With LDA, we obtain for SiSn [I-4m2] a near-Fermi-level density of states (DOS, window half-width ≈ 0.2 eV) of 0.395 states/eV per atom and a Fermi velocity averaged over the Fermi surface of 12.62 10⁵ m/s.

Calculations on AuNi [R-3m, rhombohedral] with PBEsol yield a near-Fermi-level density of states (DOS, window half-width ≈ 0.2 eV) of 1.238 states/eV per atom, a Fermi velocity averaged over the Fermi surface of 2.895 10⁵ m/s, a spin polarization around the Fermi energy of -61.38 % and a largest local spin magnetic moment μ_spin of 0.356 μ_B.

With PBE, we obtain for HfSi3C2Ge2 [P3m1] (at 4 GPa) a near-Fermi-level density of states (DOS, window half-width ≈ 0.2 eV) of 0.262 states/eV per atom.

Calculations on PtBi [Pm-3m] with LDA yield a near-Fermi-level density of states (DOS, window half-width ≈ 0.2 eV) of 0.423 states/eV per atom.

Calculations on Hg2Li4NiSn [R3m, rhombohedral] (+1.6% axial strain in the [0001] direction) with LAK yield a near-Fermi-level density of states (DOS, window half-width ≈ 0.2 eV) of 0.322 states/eV per atom.

With PBE, we obtain for purple plague (AuAl2) [Fm-3m, cubic] a near-Fermi-level density of states (DOS, window half-width ≈ 0.2 eV) of 0.306 states/eV per atom and a Fermi velocity averaged over the Fermi surface of 10.95 10⁵ m/s.

Calculations on ditantalum hydride [C2/m, monoclinic] with r2SCAN yield a near-Fermi-level density of states (DOS, window half-width ≈ 0.2 eV) of 0.499 states/eV per atom and a Fermi velocity averaged over the Fermi surface of 5.649 10⁵ m/s.

Calculations on ZrTiSi2 [P21/m] with PBE+SOC yield a near-Fermi-level density of states (DOS, window half-width ≈ 0.2 eV) of 0.302 states/eV per atom.